We ran r²SCAN+rVV10 on intermetallic Ba3ZnIn (Cmcm) and found that its absorption cross section per unit volume of a small sphere in water from 400 to 700 nm is 36 μm²/μm³ and its absorption cross section per unit volume of a small sphere in water from 700 to 1350 nm is 7.1 μm²/μm³.

When the cesium potassium strontium iodide CsKSrI4 (I4mm) is calculated with DFT-HSE06, the calculated smallest direct gap is 4.61 eV, the calculated band gap with SOC is 4.30 eV and the calculated minimum vertical band gap in the presence of SOC is 4.30 eV.